Simulation summary

Cd$_2$Mg$_3$Te$_5$ in No. 119 by LDA -> calculated band gap 1.38 eV